* Si2CN4 [Aea2], Ta on Si's site: HSE06 hybrid DFT (remark: spin-orbit coupling matters here, and is left out; less sure for a partly filled d or f shell; a charge may not be stable; the host's gap may be too narrow; this method missed its lab check) transition level above valence band (0/-1) 4.24 eV, transition level below conduction band (0/-1) 1.54 eV
* protolytic ligand exchange Hf(N(CH3)2)4 + HI → Hf(N(CH3)2)3I + HN(CH3)2 in the gas phase: ωB97X-D3(BJ) reaction entropy at 298 K and 1 bar 8.9 J/(mol K), zero-point contribution to the reaction enthalpy 20.8 kJ/mol
* GaF3(01-12) at its fivefold site, reaction Ga(N2H4)* + 3 F* → Ga vacancy + GaF3(N2H4)(g) at a top Ga atom (originally bonded to 5 F), 2.01 nm² cell: HSE06-D3(BJ)//r2SCAN+rVV10 (remark: not checked against measurements) desorption energy of the etch product 4.99 eV
* dissociation of adsorbed CCCHO into adsorbed CCCO and H on Rh(100): r2SCAN+rVV10//rev-vdW-DF2 (remark: the same calculation in rev-vdW-DF2 missed its lab check) activation barrier from the adsorbed reactant 1.11 eV
* A-lanthanum sesquioxide, H_i–Hf_La complex, charge 0, at a 4-fold site of O, Cs symmetry, local vibrational mode: the highest of 5: r2SCAN meta-GGA share of the mode's kinetic energy (on the defect's H) 0.97, angle of the motion from the c axis (for the defect's H) 90 degrees
* amorphous Ga-Zn oxide (Ga:Zn = 2:1), O atom (bonded to 2 Ga and 1 Zn; 3.53 Å from the defect) at an O vacancy holding one H (charge +1; as H on metal; the missing O was bonded to 2 Ga and 1 Zn; nearest metals Ga at 2.1 Å, Zn at 2.4 Å, Ga at 2.5 Å, Ga at 2.6 Å and Zn at 3.2 Å): LAK on r2SCAN geometries (remark: such values missed their lab check; a learned potential made the glass) quadrupole coupling C_Q of ¹⁷O 6.15 MHz
* fluorinated bixbyite Y2O3(111) with 3.1 F/nm², top Y atom (originally bonded to 3 O and 3 F) carrying 1 TMEDA (TMEDA = tetramethylethylenediamine), 1.94 nm² cell: r2SCAN+rVV10 Bader charge of the Y atom 2.26 e, total Bader charge of the ligands 0.06 e, outward displacement of the Y atom 0.17 Å, length of the Y atom's shortest bond to the surface 2.22 Å, number of the Y atom's remaining bonds to the surface 6
* a-In-Ga-O (cation ratio In:Ga = 1:5), Ga atom (with a share of the trapped electrons; neighbours O at 1.94, 1.98, 2.04 and 2.10 Å; nearest metal Ga at 2.55 Å; 1.72 Å from the defect) at an O vacancy (charge 0; the missing O was bonded to 3 Ga; nearest metals Ga at 1.4 Å, Ga at 1.7 Å, Ga at 2.8 Å, Ga at 3.1 Å and Ga at 3.3 Å): r2SCAN meta-GGA (remark: a learned potential made the glass; includes a lasting rearrangement of the glass) gain of s electrons in the atom's sphere (relative to the same atom without the defect) 0.10
* thermal ALD of W on W(110) from W(CH3)6, then HCHO, doses: 10 Pa for 2 s then 100 Pa for 10 s, with 5 s purges: a mean-field microkinetic model on optB88-vdW//rev-vdW-DF2 (worse than guessing on published processes) (remark: this model missed its lab check; the model has no sink for the precursor's carbon, so any that stays limits growth; saturation is unsure, as dense layers rebuild the surface; no growth of W, with solid C favoured; that may be false, as this functional puts deposition too far uphill) net W growth per cycle (100 °C) 0.00 atoms/nm², net W growth per cycle (200 °C) 0.00 atoms/nm², net W growth per cycle (300 °C) 0.00 atoms/nm², net W growth per cycle (400 °C) 0.00 atoms/nm²
* α-Al2O3 [R-3c], C on Al's site next to Y on Al's site, charge +2, spin 1/2, about C1 symmetry, nucleus: C with 3 O at 1.29 to 1.30 Å, part of the defect, 2.99 Å from the atom with the most spin: DD-PBE0 on HSE06 geometries isotropic ¹³C hyperfine coupling a -0.04 MHz, axial ¹³C hyperfine coupling b (A∥ = a + 2b) 0.65 MHz, net spin on the atom (in its Voronoi cell) 0.000 electrons
* a-InGaZnO4 terminated by OH at an areal density of 6.9 nm⁻², band of the O-H stretch of OH bonded to Al and In (one mode per cell) at the reacting site after the step O-H* + AlMe3 → O-AlMe2* + CH4, 1.2 nm² cell: rev-vdW-DF2 (remark: not checked against measurements; one small patch, and a learned potential made the glass; the product may have lower forms) infrared intensity (per cell, field normal to the surface) 17 km/mol
* elementary step O3* → O2* + O* on O-covered Ir(211) with 9.1 preadsorbed O atoms per nm², 1.09 nm² cell: rev-vdW-DF2 (remark: this method missed its lab check on clean surfaces' barriers; the layer rearranges into a higher form than its reference, and a lower one may exist; an adsorbed state may be short-lived; it may split as it lands; the layer has a lower arrangement that the search missed; the search may have missed a lower arrangement of the layer; no saddle, as the path falls straight to the products) energy of the proposed path's top above the adsorbed reactant 0.20 eV
* amorphous SiO2 with 1.4 free OH per nm², etch step (*O)SiF3 + HF(g) + NH3(g) → *OH + NH3(g) + SiF4(g) (HF breaking the last Si-O back bond, with NH3 as the proton's relay; once the site has reacted with 2 HF), at the Si that starts bonded to F at 1.56, F at 1.57, F at 1.58 and O at 1.59 Å, whose 1.59 Å bond breaks, 1.45 nm² cell: RPBE//r2SCAN+rVV10 (remark: not checked against measurements; one patch of a glass that a learned potential made; one site of one small amorphous model; the surface is metastable, as it has a lower form) co-adsorption energy of both molecules before reaction (negative if bound) -0.39 eV, reaction energy (from the separated reactants to the separated products) -0.39 eV, reaction energy (from the separated reactants to the separated products, at the best site found) -0.47 eV, reaction energy (from the separated reactants to the adsorbed products, before desorption) -0.42 eV, desorption energy of both gaseous products 0.03 eV
* substitutional Pt on the Si site 4.5 Å below the Mo/Si-terminated (110) surface of tetragonal MoSi2: BEEF-vdW on rescaled rev-vdW-DF2 geometries (remark: the same calculation in rev-vdW-DF2 missed its lab check on pure metals) substitution energy (Pt taken from solid Pt, Si returned to solid Si) 2.37 eV
* wurtzite gallium mononitride [P63mc], Be_Ga center, charge -1, C3v symmetry, local vibrational mode: the 2nd highest of 2, in a phonon gap: r2SCAN meta-GGA (remark: its lab check passed, but had no case like this) harmonic wavenumber 472 cm-1, harmonic wavenumber (¹⁵N in place of ¹⁴N at an N 1.83 Å from the defect's Be) 466 cm-1
* In-Ga-Zn oxide (amorphous, 1:4:1 metal atomic ratio), O atom (bonded to 2 In and 1 Ga; 3.49 Å from the defect) at an O vacancy (charge +2; the missing O was bonded to 1 In and 2 Ga; nearest metals In at 1.8 Å, Ga at 2.2 Å, Ga at 2.5 Å, In at 3.2 Å and Ga at 3.5 Å): HSE06 on r2SCAN geometries (remark: such values missed their lab check; a learned potential made the glass; includes a lasting rearrangement of the glass) quadrupole coupling C_Q of ¹⁷O 5.56 MHz